Calculations on the germanium-hydrogen pair (Ge<sub>Si</sub>–H<sub>i</sub>) in low quartz (silica) (net spin 1 μB at charge 0 and 0 μB at charge -1) with HSE06 (remark: it has rearranged away from the named sites; one charge is never the lowest (negative U)) yield a generalised configuration coordinate offset ΔQ between the 0 and -1 charge states of 5.33 amu^½ Å and a largest atom displacement on changing charge state, 0/-1 of 0.45 angstrom.
Calculations on an ordered monolayer of the alkyne C12H5F17 (R-C≡CH → RCC* + ½ H2, R = 1H,1H,2H,2H-perfluorodecyl) on bare Al(111) (2.9 molecules per nm², 1 per cell) with rev-vdW-DF2 (remark: this kind of calculation missed its lab check) yield a height of the monolayer's topmost atom above that of the uncoated surface, excluding hydrogen atoms of 12.6 angstrom.
Calculations on an O atom (neighbours Ga at 1.94 Å (which has 4 O), Zn at 1.96 Å (4 O), Zn at 1.97 Å (4 O), Zn at 2.01 Å (3 O); 2.57 Å from the defect) at an O vacancy (charge +2; the missing O was bonded to 4 Zn; nearest metals Zn at 2.4 Å, Zn at 2.8 Å, Zn at 3.0 Å, Zn at 3.1 Å and Ga at 3.6 Å) in amorphous In-Ga-Zn oxide (In:Ga:Zn = 1:3:6) with LAK ΔSCF on r2SCAN geometries (remark: not checked against measurements; a learned potential made the glass; includes a lasting rearrangement of the glass; without the cell's charged background, about 0.2 eV higher per unit of positive charge) yield an O 1s core-level shift (CLS) from the mean O binding energy in the pristine film of 0.80 eV.
With RPBE//rev-vdW-DF2, we obtain for SiH<sub>3</sub>* → SiH<sub>2</sub>* + H* on the Si/Ti-terminated C54-TiSi<sub>2</sub>(131) surface (lattice parameters a < b < c) (remark: not checked against measurements) a surface reaction energy ΔE, each adsorbate in its own cell of -0.03 eV.
Calculations on P trapped at a vacancy of Al in rhodium aluminide (space group #221) (P next to 8 Rh and 6 Al) with r2SCAN (remark: not checked against measurements; the small cell strains the interstitial, raising its energy) yield an interstitial P–vacancy binding energy without zero-point correction (positive = attractive) of 5.12 eV and an interstitial P–vacancy binding energy including zero-point energy (positive = attractive) of 5.16 eV.
Calculations on Ga on Mo's site in Mo3Si (space group Pm-3n) with optB86b-vdW on r2SCAN geometries (remark: not checked against measurements) yield a heat of solution of gallium (references: bulk Ga and bulk Mo) of 1.76 eV.
Calculations on N dopant on the O site at the 180° (010) domain wall in orthorhombic Pca2_1 ZrO<sub>2</sub> (with the tetragonal pattern kept and the polar layers in register, charge -1, defect at (0.25, 0.25, 0.25) of the non-polar parent's cell, 4-fold O site, one defect per 54 Å² of wall) with HSE06 on r2SCAN+rVV10 geometries (remark: not checked against measurements; uncorrected for its images' field, which can attract the wall) yield an energy of attraction between the defect and the domain wall (negative if they repel) of 0.000 eV and an absolute energy difference between the two domains of 0.001 eV.
Calculations on Y on Zr's site next to a vacancy of O in HfZrO4 (space group Pc) (on the O site with 1 Hf + 2 Zr neighbours at a mean 2.11 Å, net spin 1 μB at charge +2 and 0 μB at charge +1) with r2SCAN (remark: one charge would lose its carrier to a band; such energies were too low in their lab check) yield a vertical emission energy for radiative capture of an electron by the defect in charge state +2 of 3.56 eV.
With r2SCAN with HSE06 band edges, we obtain for substitutional tungsten on the zinc site (W<sub>Zn</sub>) in ordered Mg<sub>0.5</sub>Zn<sub>0.5</sub>O (space group #26) (an ordered alloy, in the growth that favours it most, with chemical potentials relative to the elements of -0.14 eV for W and 0 eV for Zn) (remark: the host itself is unstable; the chemical potentials are unsure; not checked against measurements) a charge-state +2 formation energy (E<sub>F</sub> at the VB maximum) of -3.12 eV, a charge-state +1 formation energy (E<sub>F</sub> at the VB maximum) of 0.56 eV and a charge-state 0 formation energy (E<sub>F</sub> at the VB maximum) of 4.30 eV.
Calculations on substitutional tin on the carbon site (Sn<sub>C</sub>) in tungsten carbide (space group #187) with PBEsol on r2SCAN geometries (remark: not checked against measurements) yield a heat of solution of tin (references: bulk Sn, diamond-phase carbon) of 9.67 eV.
With RPBE//rev-vdW-DF2, we obtain for HCOOH adsorbed on Mo(321) already carrying 3.0 (CH<sub>3</sub>)<sub>3</sub>CN adsorbates per square nanometre (1.67 nm² cell) (remark: the same calculation in rev-vdW-DF2 missed its lab check on clean surfaces; the layer rearranges into a lower form than its reference; the search may have missed a lower arrangement of the layer; the clean surface's cell may differ in width) a shift in adsorption energy vs. the clean surface (positive if weaker) of 1.08 eV.
Calculations on the gas-phase formation of WHF<sub>5</sub> and GeH<sub>3</sub>F from WF<sub>6</sub> and GeH<sub>4</sub> via ligand exchange with PBE0-D3(BJ)//ωB97X-D3(BJ) (remark: not checked against measurements) yield a ΔH<sub>r</sub>(T = 298 K) of 119.8 kJ mol⁻¹.
With HSE06, we obtain for a Ga vacancy near the interface of Al2O3 on As-terminated In0.5Ga0.5As(001) (2.4 Å into the In0.5Ga0.5As from interface 1, the upper As-terminated (001) face of In0.5Ga0.5As against Al2O3, at a site bonded to 4 As) (remark: one site in one model; shallow levels aren't counted; the defect moves or rebonds away from this site; includes a wider rearrangement of the stack) a thermodynamically stable charge state for E<sub>F</sub> at the In<sub>0.5</sub>Ga<sub>0.5</sub>As valence band maximum of 1 e and a stable charge state for the Fermi level at the In<sub>0.5</sub>Ga<sub>0.5</sub>As conduction band minimum of -1 e.
Calculations on an O atom (bonded to 3 In; 3.84 Å from the defect) at an O vacancy (charge 0; the missing O was bonded to 2 In and 1 Ga; nearest metals Ga at 1.5 Å, In at 1.8 Å, In at 2.3 Å, Ga at 3.4 Å and Ga at 3.4 Å) in amorphous In-Ga oxide (In:Ga = 1:2) with HSE06 on r2SCAN geometries (remark: such values missed their lab check; a learned potential made the glass) yield a ¹⁷O quadrupolar coupling constant C_Q of 5.96 MHz.
Calculations on the carbon-tantalum pair (C<sub>O</sub>–Ta<sub>Hf</sub>) in monoclinic hafnium oxide (space group #14) (charge +2, spin 1/2, on the O site with 3 Hf at a mean 2.08 Å, about C1 symmetry, nucleus: Hf with 7 O at 2.03 to 2.24 Å, 3.11 Å from the atom with the most spin) with HSE06 yield a spin-up minus spin-down electron count in the atom's Voronoi cell of 0.010 electrons, a spin-up minus spin-down s occupation in the atom's PAW sphere of 0.001 electrons, a N<sub>p</sub>↑ − N<sub>p</sub>↓ in the atom's PAW sphere of 0.001 electrons and a d contribution to the site's PAW-sphere spin magnetisation of 0.008 electrons.
With RPBE ΔSCF on r2SCAN+rVV10 geometries, we obtain for a C atom (bonded to 3 H and Si) of intact adsorbed SiMeCl3 on Ir(111), with a quarter layer of O in fcc hollows (2×2) (coverage 0.98 per nm²) (remark: its lab check passed, but had no case like this; at best metastable, as a reacted form is lower) a C 1s core-level binding energy (CLBE, Fermi-level reference, aligned to one measured peak) of 284.46 eV.